Simulation summary

Compound	Space group	Functional	Result
dimagnesium silicate (Mg$_2$SiO$_4$)	Fd-3m	a calculation of effective masses (r²SCAN on HSE06's structure, without spin-orbit coupling)	⟨m$_h$*⟩ 4.26 m₀; conduction-band density of states effective mass 0.41 m₀; effective electron mass m$_n$* in the direction of lowest mass 0.41 m₀; maximum directional electron effective mass 0.41 m₀; energy separation to the next conduction band at the CBM 1.93 eV; m*$_{DOS}$,h 23.09 m₀
Ga1 Sb1 Se1	P3m1	r²SCAN+rVV10, averaged at 300 K	⟨m$_h$*⟩ 0.34 m₀
Cu1 Ge2 In2 P5	C2	r²SCAN, averaged at 300 K	⟨m$_h$*⟩ 0.31 m₀
Ca1 Ge1 Mg1	Pnma	r²SCAN+rVV10, averaged at 300 K	⟨m$_h$*⟩ 0.30 m₀
Cs2AgBiBr6	I4/m	r²SCAN+rVV10, averaged at 300 K	⟨m$_h$*⟩ 0.43 m₀
Ga1 In1 O3	Pna2$_1$	a calculation of effective masses (r²SCAN on HSE06's structure, without spin-orbit coupling)	⟨m$_h$*⟩ 19.46 m₀; conduction-band density of states effective mass 0.23 m₀; effective electron mass m$_n$* in the direction of lowest mass 0.23 m₀; maximum directional electron effective mass 0.24 m₀; energy separation to the next conduction band at the CBM 2.73 eV; m*$_{DOS}$,h 18.67 m₀
potassium metaplumbate (K$_2$PbO$_3$)	Cmc2$_1$	r²SCAN, averaged at 300 K	⟨m$_h$*⟩ 11.40 m₀
Br2 Cd2 Se1	P-3m1	a calculation of effective masses (r²SCAN on HSE06+D3's structure, without spin-orbit coupling)	⟨m$_h$*⟩ 1.15 m₀; conduction-band density of states effective mass 1.19 m₀; effective electron mass m$_n$* in the direction of lowest mass 0.24 m₀; maximum directional electron effective mass 14.07 m₀; energy separation to the next conduction band at the CBM 1.80 eV; m*$_{DOS}$,h 3.75 m₀
I5 In1 Pb2	I4/mcm	r²SCAN+rVV10, averaged at 300 K	⟨m$_h$*⟩ 0.85 m₀
K1 Li2 Sb1	Pmmn	r²SCAN, averaged at 300 K	⟨m$_h$*⟩ 0.462 m₀
La3GaO6	Cmc21	r²SCAN, averaged at 300 K	⟨m$_h$*⟩ 4.65 m₀
lithium tellurite (Li$_2$TeO$_3$)	P2$_1$/c	r²SCAN+rVV10, averaged at 300 K	⟨m$_h$*⟩ 2.11 m₀